Computed values

[LDA] MgZn2O3(10-10) (P-3m1), 7.8-Å-thick slab: ionization energy = 5.9 eV